formula  space group  system  method  mean-field Curie temperature from linear-response theory [K]  Curie-Weiss temperature from linear response [K]  energy width of the spin-wave dispersion from a linear-response (LR) calculation [meV]
orthorhombic scandium chromium carbide Sc₂CrC₃  Pbam, No. 55  transition: Curie  r²SCAN linear response  309  309  393